{"compound": "Ta₂Mo₃C₂N₃", "space_group": "P3m1, No. 156", "method": "GGA-PBEsol", "E_form [eV atom⁻¹]": -0.67}
{"compound": "RuPt₂AgAl₂ intermetallic", "space_group": "P4̄m2, No. 115", "method": "r2SCAN+SOC", "E_form [eV atom⁻¹]": -0.23}
{"compound": "Ba₄AuZn intermetallic", "space_group": "P4/mmm, No. 123", "method": "GGA-PBEsol", "E_form [eV atom⁻¹]": -0.30}
{"compound": "bismuth scandium aluminum nitride (BiSc₂AlN₄)", "space_group": "Pmmm, No. 47", "method": "r2SCAN+SOC", "E_form [eV atom⁻¹]": -0.97}
{"compound": "Li4MgN2", "space_group": "R-3m", "method": "HSE06 hybrid DFT", "remark": "doubtful: it includes the strain energy of another functional's geometry", "E_form [eV atom⁻¹]": -0.35}
{"compound": "Nb₅Zn intermetallic", "space_group": "P6̄2m, No. 189", "method": "HSE06 hybrid DFT", "E_form [eV atom⁻¹]": 0.23}
{"compound": "calcium zinc vanadium oxide (CaZn₃V₂O₈)", "space_group": "R3̄m, No. 166", "method": "SOGGA", "E_form [eV atom⁻¹]": -1.97}
{"compound": "MnAlSn", "space_group": "I4mm", "method": "DFT-LDA", "E_form [eV atom⁻¹]": 0.08}
{"compound": "calcium zinc oxide (CaZnO₂)", "space_group": "Pnma, No. 62", "method": "GGA-PBEsol", "E_form [eV atom⁻¹]": -2.23}
{"compound": "MoGeSi", "space_group": "P6̄2m, No. 189", "method": "PET-OMat-S (machine-learned potential)", "E_form [eV atom⁻¹]": 0.11}
{"compound": "strontium nitride bromide", "space_group": "R3m, No. 160", "method": "DFT-LDA", "remark": "doubtful: it includes the strain energy of another functional's geometry", "E_form [eV atom⁻¹]": -1.57}
{"compound": "calcium palladium zinc phosphide (Ca₂PdZnP₂)", "space_group": "P6̄m2, No. 187", "method": "vdW-DF-cx", "E_form [eV atom⁻¹]": -0.93}
{"compound": "ScNbAl₄ intermetallic", "space_group": "F4̄3m, No. 216", "method": "r2SCAN meta-GGA", "E_form [eV atom⁻¹]": -0.48}
{"compound": "SnSi2Ge3", "space_group": "P3m1", "method": "DFT-LDA", "E_form [eV atom⁻¹]": 0.09}
{"compound": "Gd3InO", "space_group": "P-4m2", "method": "HSE06 hybrid DFT", "E_form [eV atom⁻¹]": -1.42}
{"compound": "Zr₄TiZn intermetallic", "space_group": "P4/mmm, No. 123", "method": "rMS-RPBEl", "remark": "doubtful: it includes the strain energy of another functional's geometry", "E_form [eV atom⁻¹]": -0.06}